First-principles data

r²SCAN run on CuTiSe2 (P2_1/m) finished: density = 5.84 g/cm³, energy above competing phases = 118 meV/atom, cohesive energy = 4.26 eV/atom, states at Fermi level = 0.21 per eV per atom
r²SCAN run on TaNb2Sn (P4/nmm), spin-unpolarized finished: density = 10.56 g/cm³, cohesive energy = 6.02 eV/atom, states at Fermi level = 0.928 per eV per atom
r²SCAN run on Pd4SnSb3 (Imm2) finished: density = 9.24 g/cm³, energy above competing phases = -3 meV/atom, cohesive energy = 3.87 eV/atom, states at Fermi level = 0.36 per eV per atom
r²SCAN run on Ca2ZnO3 (Cmc21) finished: density = 3.65 g/cm³, energy above competing phases = 99 meV/atom, cohesive energy = 4.94 eV/atom
r²SCAN run on Ba2HfS5 (P-1) finished: density = 4.73 g/cm³, energy above competing phases = 46 meV/atom, cohesive energy = 5.07 eV/atom, states at Fermi level = 0.05 per eV per atom
r²SCAN run on LaIrO (Cmcm) finished: density = 9.71 g/cm³, energy above competing phases = 382 meV/atom, cohesive energy = 6.56 eV/atom, states at Fermi level = 0.34 per eV per atom
r²SCAN run on Ca7RuO7 (P4/nmm) finished: density = 3.95 g/cm³, cohesive energy = 5.61 eV/atom, states at Fermi level = 0.094 per eV per atom
r2SCAN+rVV10 run on CsPa3O2N4 (C2/m) finished: density = 8.52 g/cm³, cohesive energy = 6.98 eV/atom
r²SCAN run on TiAl (C2/m) finished: density = 3.86 g/cm³, cohesive energy = 4.55 eV/atom, states at Fermi level = 0.633 per eV per atom [observed: TiAl (L1_0, P4/mmm): cohesive energy = 4.51 eV per atom; TiAl (P4/mmm): density = 3.8 g/cm³]
r²SCAN run on Na3HgRu4O12 (R3) finished: density = 5.78 g/cm³, energy above competing phases = 38 meV/atom, cohesive energy = 4.39 eV/atom, states at Fermi level = 0.28 per eV per atom
r²SCAN run on LiMn6Ge6 (P6/mmm) finished: density = 6.93 g/cm³, energy above competing phases = 31 meV/atom, cohesive energy = 3.56 eV/atom, states at Fermi level = 0.26 per eV per atom
r2SCAN+rVV10 run on Hf2Ir2SnTe (P-4m2) finished: density = 13.19 g/cm³, energy above competing phases = 10 meV/atom, cohesive energy = 6.66 eV/atom
r²SCAN run on Ba3YPd4 (P2_1/m) finished: density = 6.74 g/cm³, energy above competing phases = 49 meV/atom, cohesive energy = 3.95 eV/atom, states at Fermi level = 0.40 per eV per atom
vdW-DF3-opt2 run on Tl2Ge6S7 (Cm) finished: density = 5.35 g/cm³, energy above competing phases = 48 meV/atom
r²SCAN run on Cu3Au-type Ni3Pt finished: density = 12.97 g/cm³, energy above competing phases = -10 meV/atom, cohesive energy = 4.98 eV/atom, states at Fermi level = 1.28 per eV per atom
r2SCAN+rVV10 run on Li3Sb(OH)6F2 (C2/m) finished: density = 3.28 g/cm³, cohesive energy = 3.99 eV/atom